Computed values

* MoRe (Cmm2), at 6 GPa: DFT-PBE first-shell Mo bond distance (max.) 2.722 Å, relative volume change -1.841 %
* HfCoGe2Si2 (R3m): AM05 volume 15.9 Å3/atom